Computed values

With GW (G₀W₀@r2SCAN), we obtain for O8SiTiZr2 (C222) a calculated minimum direct energy gap of 4.515 eV.
Calculations on the W-Pt compound WPt2 (Immm) (+1% biaxial strain in the (001) plane) with DFT-r2SCAN yield an a of 2.799 Å, a b-axis length of 3.997 Å, a length of lattice vector c of 8.242 Å, a ρ_calc of 20.68 g/cm^3, a mean distance to the closest neighbouring atom of 2.723 Å and a distance from platinum to the closest atom in its first coordination shell of 2.699 Å.
With SevenNet-l3i5 (machine-learned potential), we obtain for calcium iridium boride (Ca2IrB) (R3m) a formation energy of -0.44 eV/atom.
With HISS, we obtain for ordered Mo0.5W0.5S3 (C2/m) a K0 of 93 GPa.
Calculations on molybdenum vanadium telluride (MoVTe4) (P-6m2) (-1.5% uniaxial strain along [1-100]) with DFT-HSE06 yield a calculated VBM–CBM gap of 0.45 eV.
With DFT-r2SCAN, we obtain for ordered W0.375Mo0.625 (Fmmm) a bulk resistivity at room temperature of 5.6 μΩ cm.
Calculations on Br2HgI2Ti2 (C2/m) with WC yield a calculated VBM–CBM gap of 0.19 eV.
Calculations on ordered Sc0.25Ga0.5Al0.25N (Pmm2) with DFT-r2SCAN yield an average electron effective mass of 0.30 m0.